First-principles data

LAK gives a neutral C vacancy (site 5 of 5) in W4MoC5 (Cm) (30-atom cell, from the pure elements) (remark: doubtful: it includes the strain energy of another functional's geometry) a defect formation energy of 2.64 eV. PBE gives a neutral W vacancy (V_W) in molybdenum tungsten nitride (MoW2N3) (R32) (24-atom simulation cell, with respect to the elemental phases) a defect formation energy of -2.13 eV.